RPBE predicts that the Σ9 (221)[1-10] symmetric tilt grain boundary in fluorite NiSi2 (remark: not checked against measurements) has a work of separation per unit area of 1.26 J/m2.
r²SCAN gives mode I cleavage on (10$\bar{1}$1) in Be (P6$_3$/mmc) (cut between atomic planes 1.43 Å apart) a tensile stress across the cleavage plane when rigidly opened by 1.4 Å of 8.61 GPa, a tensile stress across the cleavage plane when rigidly opened by 1.9 Å of 2.75 GPa, a tensile stress across the cleavage plane when rigidly opened by 2.6 Å of 1.18 GPa and a tensile stress across the cleavage plane when rigidly opened by 3.6 Å of 0.45 GPa.
a collision-limit estimate on r2SCAN-D4//PBE0-D3(BJ) gives the gas-phase reaction SeH(tBu) → SeH + tBu (remark: not checked against measurements) a log10 of an upper bound on the high-pressure rate constant in s⁻¹ at 200 °C of -6.5, a log10 of an upper bound on the high-pressure rate constant in s⁻¹ at 300 °C of -2.2 and a log10 of an upper bound on the high-pressure rate constant in s⁻¹ at 400 °C of 0.8.
CCSD(T)//ωB97X-D3(BJ) gives the gas-phase dissociative ionization e⁻ + Si(SiMe3)Cl2 → Si(SiMe3)Cl + Cl⁺ + 2 e⁻ (remark: not checked against measurements) a thermochemical threshold E$_{th}$(0 K) of 16.56 eV.
LDA gives a (001)-oriented rock-salt MgO/CaO superlattice (3 and 1 cation planes in turn, stress-free) (remark: not checked against measurements) an energy relative to 0.75 rock-salt MgO + 0.25 rock-salt CaO of 210.7 meV per formula unit.
ωB97X-D3(BJ) gives gaseous SiF2ClI⁺ (doublet, cation of: chlorodifluoroiodosilane) a q$_{Hirshfeld}$(Si) of 0.58 e, a Hirshfeld charge q(F) per atom of -0.13 e, a q$_{Hirshfeld}$(Cl) of 0.07 e, a q$_{Hirshfeld}$(I) of 0.61 e, a Hirshfeld atomic spin population of silicon of 0.02 and a Hirshfeld spin population on each F atom of 0.00.
HSE predicts that O-vacancy defect near the interface of an amorphous Al$_2$O$_3$ film on amorphous In$_3$GaZn$_2$O$_8$ (3.2 Å into the amorphous Al2O3 from interface 2, at a site bonded to 3 Al) (remark: one site in one model; one charge is only metastable; a nearby site is lower; a lower state of another sort isn't counted; not converged with the cell's size; a lower structure may be missing; this method missed its lab check; includes rebonding) has a mass-weighted displacement ΔQ between charge states +2 and 0 of 24.5 amu^½ Å.
ωB97M-V//ωB97X-D3(BJ) predicts that gaseous RuF2(CO) (name: carbonyldifluororuthenium) (remark: the singlet is spin-contaminated, so the true gap may differ much) has a ΔE$_{elec}$(singlet − triplet) of 0.19 eV.
ωB97M-V/SMD//B3LYP-D4 predicts that Si-N bond breaking by acid hydrolysis (H$_3$O⁺ in water, Si3N4 cluster model Si(NHSiH$_3$)F$_2$-NHSiH$_3$) (3 further explicit waters, etchant at 1 mol/L, associative path) (remark: this method missed its lab check) has a Gibbs free energy of association of the separated reactants into the reactant complex at 25 °C of 37.3 kJ mol⁻¹, a Gibbs energy of activation Δ‡G for TS1 measured from the isolated reactants (formation of the Si-O bond, 25 °C) of 59.0 kJ mol⁻¹, a Gibbs energy change from the separated reactants to the first intermediate (adduct) at 25 °C of 24.6 kJ mol⁻¹, a ΔG(separated reactants → adduct Int2) at 25 °C of 25.8 kJ mol⁻¹, a Gibbs energy ΔG of the Si–N bond-breaking transition state TS3 at 25 °C referenced to infinitely separated reactants of 32.4 kJ mol⁻¹ and a relative free energy of the product complex (PC) at 25 °C, with the sum of the isolated reactants set to zero of -42.2 kJ mol⁻¹.
r2SCAN-D4//ωB97X-D3(BJ) predicts that the vapor-phase oxidative addition (OA) step RhCl(CO)$_2$ + HI → RhHClI(CO)$_2$ (remark: the same calculation in ωB97M-V missed its lab check on activation energies) has an activation enthalpy at 298 K relative to the separated reactants on the singlet surface of -57.0 kJ mol⁻¹.
r2SCAN-D4//ωB97X-D3(BJ) predicts that the gas-phase dissociative ionization e⁻ + AlCl2(OtBu) → AlCl(OtBu)⁺ (rearranged) + Cl + 2 e⁻ (remark: not checked against measurements) has a thermochemical threshold E$_{th}$(0 K) of 11.95 eV.
LAK on r2SCAN geometries predicts that an O atom (bonded to 1 In, 1 Ga and 1 Zn; 3.39 Å from the defect) at interstitial H (charge +1; as a hydroxyl; nearest metals Zn at 2.3 Å, Zn at 2.3 Å, In at 2.6 Å, In at 2.9 Å and In at 3.0 Å) in amorphous In-Ga-Zn oxide (In:Ga:Zn = 3:1:2) (remark: such values missed their lab check; a learned potential made the glass) has a ¹⁷O quadrupolar coupling constant C_Q of 5.00 MHz.
transition-state theory on rev-vdW-DF2//r2SCAN+rVV10 gives the reaction O-H* + SiH(NMe2)3 → O-SiH(NMe2)2* + HNMe2 (SiH(NMe2)3 = tris(dimethylamino)silane) on amorphous SiO$_2$ with a methylated surface, used as a model of SiOCH, having 2.8 Si-CH$_3$ and 1.4 OH per square nanometer (1.45 nm² cell, gas at 10 Pa) (remark: this method missed its lab check on sticking probabilities; a higher saddle may lie on the way; one patch of a glass that a learned potential made; the slab may have a lower form) an Arrhenius activation energy for reaction from the adsorbed state (250 °C) of 0.53 eV, a log10 of the surface reaction rate constant relative to the adsorbed state, k in s⁻¹, T = 250 °C of 6.2, a decadic logarithm of the reverse reaction rate constant, k in s⁻¹, at 250 °C of 11.1 and a base-10 logarithm of the reactive sticking coefficient, 250 °C of -5.4.
r2SCAN+rVV10 gives a β-Ga$_2$O$_3$(100) slab in vacuum (6 cation layers, bulk space group C2/m) (indexed on a 12.2 × 3.0 × 5.8 Å cell, 2×1 cell, with 1 × (O replaced by 2 Cl) on each face per 35 Å² cell) (remark: not checked against measurements) an average cation–Cl bond length for surface Cl coordinated to 1 cation of 2.17 Å, a ⟨q$_{Bader}$⟩ for surface Cl coordinated by 1 cation of -0.59 e, an average bond length d$_{avg}$ of surface Cl coordinated to 3 metal atoms of 2.53 Å, an average Bader charge of 3-fold coordinated surface Cl of -0.59 e, an average bond length d$_{avg}$ of surface O coordinated to 3 metal atoms of 1.89 Å and an average Bader charge of 3-fold coordinated surface O of -1.27 e.
ωB97M-V//ωB97X-D3(BJ) gives ion-pair production in the gas phase (e + RuCl(OH) → Ru(OH)⁺ + Cl⁻ + e) (remark: not checked against measurements) a thermochemical threshold E$_{th}$(0 K) of 8.22 eV.
r2SCAN + a Boltzmann size-effect model gives Pt$_7$Cu (Fm$\bar{3}$m) ((110) top surface, current in that plane and perpendicular to [1-10], single crystal with fully diffuse surfaces) (remark: not checked against measurements; its bulk resistivity comes from a calculation that missed its lab check) a ρ(295 K) of a square wire, w = h = 5 nm of 23.2 μΩ-cm, a ρ(295 K) of a square wire, w = h = 10 nm of 16.6 μΩ-cm and a ρ(295 K) of a square wire, w = h = 20 nm of 13.1 μΩ-cm.
r2SCAN+rVV10 predicts that the reaction Zn* + 2 F* + HBr(g) → Zn vacancy + ZnFBr(g) + HF(g) at a top Zn atom (originally bonded to 4 F and 1 O) on F-terminated wurtzite ZnO(10$\bar{1}$0) with 11.9 F/nm² (1.34 nm² cell) (remark: this method missed its lab check on which materials etch; the surface is metastable, as it has a lower form) has a ΔE$_{rxn}$ per atom removed (overall reaction) of 1.92 eV.
B2GP-PLYP-D3(BJ)//ωB97X-D3(BJ) predicts that the gas-phase dissociative ionization e⁻ + SiMe(OH)2 → Si(OH)2 + CH3⁺ + 2 e⁻ (remark: not checked against measurements) has a thermochemical threshold E$_{th}$(0 K) of 11.48 eV.
transition-state theory on RPBE with PBEsol's prefactor predicts that the Cu monomer on a monolayer of Co strained pseudomorphically to Ru(0001) (remark: not checked against measurements; the program warned about an electronic state; the added element's arrangement is assumed) has a jump rate per path along the easiest diffusion direction at 25 °C of 1.1e+11 s⁻¹.
ωB97M-V/SMD//B3LYP-D4 predicts that aqueous-phase Si–N bond rupture by H$_3$PO$_4$ at a corner SiF-NH linkage (silicon nitride modelled as a Si$_4$(NH)$_6$ cage with H on its other corners) (3 further explicit waters, etchant at 1 mol/L, associative path) (remark: this method missed its lab check; ωB97M-V's Si-N barriers are far below those from measured etch rates) has a ΔG‡(25 °C, largest rise from reactants or any earlier minimum) of 24.9 kJ mol⁻¹, a log10 of the Eyring rate constant per bond (s⁻¹) at 25 °C and 1 M etchant of 8.4 and a common logarithm of the per-bond second-order rate constant k$_2$ in L mol⁻¹ s⁻¹ (Eyring theory, 25 °C, infinite dilution) of 8.4.
optB88-vdW//rev-vdW-DF2 gives Ta(CH$_3$)Cl$_4$ adsorbed on the Al-terminated Al$_3$Ta(110) surface (remark: the same calculation in rev-vdW-DF2 missed its lab check) a formation energy ΔE$_f$ with respect to solid tantalum and gaseous CH$_4$, HCl and H$_2$ of -4.79 eV.
r²SCAN predicts that carbon substituting for aluminum neighboring a native oxygen interstitial ($\mathrm{C_{Al}}$–$\mathrm{O_{i}}$) in α-Al$_2$O$_3$ (charge +2, C1 symmetry, local vibrational mode: the 3rd highest of 5, shared by the defect's O and C) (remark: its lab check passed, but had no case like this) has a harmonic isotopic shift Δν relative to ¹²C on ¹³C labeling of the defect's C atom of -20.9 cm⁻¹ and a ν$_{harm}$(¹⁸O) − ν$_{harm}$(¹⁶O) for isotopic substitution of the defect O of -8.1 cm⁻¹.
harmonic transition-state theory on r2SCAN+rVV10//rev-vdW-DF2 gives the reaction Ti(C2H5)Cl3* → TiCl3* + C2H5* on Al-terminated Al3Ti(110) (remark: the same calculation in rev-vdW-DF2 missed its lab check on barriers) a log10(k$_f$/s⁻¹) at 200 °C of 8.0, a log10(k$_f$/s⁻¹) at 300 °C of 9.0 and a log10(k$_f$/s⁻¹) at 400 °C of 9.8.
transition-state theory on r2SCAN+rVV10 gives the reaction [C5H4N]* + HfCp2Me2 → Me* + [C5H4N]Hf(C5H5)2Me* (HfCp2Me2 = bis(cyclopentadienyl)dimethylhafnium) at a full inhibitor layer of pyridine (bound by pyridine → C5H4N* + ½ H2; 4.7 per nm²) on pristine W(110) (1.48 nm² cell, gas at 10 Pa) (remark: not checked against measurements; a higher saddle may lie on the way; from a constrained structure, not a true saddle; with estimated vibrations) an Arrhenius activation energy for reaction from the adsorbed state (250 °C) of 2.37 eV, a log10 of the frequency factor for reaction of the adsorbed molecule in s⁻¹ at 250 °C of 10.0, a log10 of the surface reaction rate constant relative to the adsorbed state, k in s⁻¹, T = 250 °C of -12.8, a decadic logarithm of the reverse reaction rate constant, k in s⁻¹, at 250 °C of 7.2 and a log10 of the forward rate per site in s⁻¹ at 250 °C, ignoring the reverse reaction of -21.0.